DFT results

When Mo6MnSe8 [R-3] is calculated with optB88-vdW (remark: doubtful), the DOS within ~0.4 eV of E_F is 0.454 states/eV per atom and the spin polarization near the Fermi level is 13.27 %.
When GaB5N4As2 [P3m1] (P = 8 GPa) is calculated with r²SCAN (remark: doubtful), the DOS within ~0.4 eV of E_F is 0.100 states/eV per atom.
We ran rVV10 on Sn6C5Ge [P3m1] and found that its DOS within ~0.4 eV of E_F is 0.195 states/eV per atom.
When pyrite-type iridium oxide is calculated with r²SCAN (remark: doubtful), the DOS within ~0.4 eV of E_F is 0.612 states/eV per atom.
We ran GGA-PBE on Cd5HgTe6 [C2/m] (remark: doubtful) and found that its DOS within ~0.4 eV of E_F is 0.212 states/eV per atom.
When vanadium dihydride [I4/mmm] (cell parameters taken from CrH2) is calculated with r²SCAN (remark: doubtful: it relaxed to a cell whose proportions differ from the given one's by over 8%), the DOS within ~0.4 eV of E_F is 0.584 states/eV per atom and the highest zone-center phonon frequency of the computed cell is 1338 cm^-1.
When HfTi2W3N6 [P3m1] (under biaxial strain of +2% in the (0001) plane, other dimensions fixed) is calculated with r²SCAN, the DOS within ~0.4 eV of E_F is 0.386 states/eV per atom, the strain-induced change in total energy is 17.42 meV/atom and the average in-plane stress (σ_xx + σ_yy)/2 (tensile > 0) is 13.46 GPa.
We ran r²SCAN on WMoTa2S8 [P3m1] (P = 3 GPa) and found that its DOS within ~0.4 eV of E_F is 0.313 states/eV per atom.
When NbSi7C8 [P3m1] is calculated with GGA-PBE (remark: doubtful), the DOS within ~0.4 eV of E_F is 0.174 states/eV per atom.
We ran WC on Mg5HgO6 [Cmmm] (P = 5 GPa) and found that its DOS within ~0.4 eV of E_F is 0.023 states/eV per atom.
We ran GGA-PBE on Nb6CP5 [P2/m] (P = 3 GPa) and found that its DOS within ~0.4 eV of E_F is 0.569 states/eV per atom.
When cubic SrVO3 [Pm-3m] (no spin) is calculated with r²SCAN, the DOS within ~0.4 eV of E_F is 0.329 states/eV per atom.